initially bare amorphous HfO2, then with 0.8 HCl per nm² added, recoil ejection of HfCl from the surface, kick along the outward normal to the group HfCl as a whole, which has 5 Hf-O bonds to the surface and whose Hf lies 2.21 Å below the highest atom, 1.19 nm² cell at 0 K, one trajectory after a recoil of 25.37 eV, the departing fragment being the kicked atoms with any ligands that hung on them, less any that have broken away by r2SCAN molecular dynamics (remark: may be off, as the trajectory didn't conserve energy well; a learned potential made the glass) -> vertical rise of the escaping fragment at 11.8 fs 0.56 Å, vertical rise of the escaping fragment at 22.3 fs 1.03 Å, vertical rise of the escaping fragment at 34.3 fs 1.52 Å, vertical rise of the escaping fragment at 47.8 fs 2.02 Å, vertical rise of the escaping fragment at 62.8 fs 2.51 Å, vertical rise of the escaping fragment at 80.8 fs 3.03 Å